Computed values

DFT (r2SCAN) predicts that Ca$_{3}$Ce$_{2}$ZrN$_{6}$ in C2/m (600 K) has a cubic forces at classical thermal displacements percent of harmonic of 17, a four phonon percent of heat carrying phonons scattering of 14 and a tunnelling percent of conductivity of 20.

r2SCAN+U gives bismuth nickel oxide in R3 (300 K) a frequency below which heat is carried in 100 nm grains (50%) of 58 cm-1 and a frequency below which heat is carried in 100 nm grains (90%) of 133 cm-1.